{"compound": "calcium hexafluoroplumbate(IV) (CaPbF6)", "space_group": "R-3", "method": "HLE17", "electron band mass [m_e]": 1.66}
{"compound": "magnesium tin nitride (MgSnN2)", "space_group": "I-42d", "method": "DFT-HSE06", "electron band mass [m_e]": 0.19}
{"compound": "CaMg2NP", "space_group": "P4/mmm", "method": "DFT-r2SCAN", "electron band mass [m_e]": 0.10}
{"compound": "Rb2Pt3Se4", "space_group": "Fmmm", "method": "DFT-r2SCAN", "electron band mass [m_e]": 0.68}